Simulation summary

rhombohedral LaAlO3, defect pair of a hafnium substitutional on aluminum and an oxygen vacancy defect, in its lowest form at each charge | DFT-HSE06 (remark: rough, as the host's stress is far from linear; not checked against measurements) | pressure coefficient of the (+1/0) transition level relative to the valence band maximum: 1 meV/GPa | d[E_C − ε(+1/0)]/dP: -10 meV/GPa
(101) face of α-cristobalite (SiO2) bearing 4.9 single silanols (≡Si–OH) per square nanometre, reaction OH* + tBuOH → OtBu* + H2O (surface group's replacement), 1.63 nm² cell | HSE06-D3(BJ)//r²SCAN+rVV10 | computed pre-reaction bandgap of the thin slab with surface states included: 7.75 eV | vacuum-referenced highest occupied level of the unreacted slab: -9.19 eV | lowest unoccupied eigenvalue of the slab prior to the step (E_vac = 0): -1.44 eV | computed thin-slab E_g at the TS including surface states: 7.21 eV | computed E_gap (thin slab, incl. surface states, after reaction, any gas product removed): 7.07 eV | highest occupied level of the slab relative to the vacuum level after the reaction and removal of any gaseous product: -8.21 eV
4H-SiC, defect pair of a carbon antisite on the silicon site and a nitrogen substitutional on carbon, 4H polytype, charge 0, spin 1/2, on the hexagonal site of C and the quasi-cubic site of Si, about Cs symmetry, nucleus: C with 4 Si at 1.88 to 1.90 Å, 4.41 Å from the atom with the most spin | r²SCAN on HSE06 geometries (remark: in a test radical the isotropic part was over 25% off the all-electron value) | isotropic ¹³C hyperfine coupling constant: 18.9 MHz | dipolar part of the ¹³C hyperfine interaction, (A∥ − A_iso)/2: 1.79 MHz
GaN, defect pair of a zinc substitutional on gallium and a zinc substitutional on gallium, charge 0, spin 1, about Cs symmetry, nucleus: Ga with 4 N at 1.93 to 1.94 Å, 1.93 Å from the atom with the most spin | DD-PBE0 on HSE06 geometries (remark: probably depends on the cell's size) | ⁶⁹Ga nuclear quadrupole coupling eQV_zz/h: 3.78 MHz | spin-up minus spin-down electron count in the atom's Voronoi cell: -0.004 electrons
Al7BN8 (Cm, #8), interstitial nickel, an ordered alloy, with the pure elements as reservoirs | rev-vdW-DF2 with HSE06 band edges (remark: a lower state may be missing; not checked against measurements) | defect formation energy at mid-gap: 2.39 eV | equilibrium charge state for a mid-gap Fermi level: 0.00 e
In-Zn-O in the amorphous phase (In:Zn at. ratio 1:3), O atom (bonded to 1 In and 3 Zn; 3.84 Å from the defect) (the lower in coupling of 2 such) at an O vacancy (charge +2; the missing O was bonded to 4 Zn; nearest metals Zn at 2.2 Å, Zn at 2.4 Å, Zn at 2.5 Å, Zn at 2.8 Å and Zn at 3.5 Å) | DFT-r2SCAN (remark: such values missed their lab check; a learned potential made the glass) | ¹⁷O quadrupolar coupling constant C_Q: -2.48 MHz | asymmetry parameter η of the electric field gradient tensor: 0.65
gas-phase protolysis SiH(N(CH3)2)3 + HCl → SiHCl(N(CH3)2)2 + HN(CH3)2 | ωB97M-V//ωB97X-D3(BJ) | Eckart tunneling correction factor for the highest transition state at 100 °C: 1 | Eckart tunneling correction factor for the highest transition state at 200 °C: 1 | Eckart tunneling correction factor for the highest transition state at 300 °C: 1 | Eckart tunneling correction factor for the highest transition state at 400 °C: 1
bare In0.5Ga0.5As(110), S atom (bonded to H and C, and to Ga of the surface) of intact adsorbed EtSH, coverage 0.69 per nm² | HSE06 ΔSCF on r²SCAN+rVV10 geometries (remark: its lab check passed, but had no case like this; the alloy is an ordered stand-in) | E_B(S 2p3/2) (adsorbate-free surface E_vac = 0, calibrated to one experimental line): 168.52 eV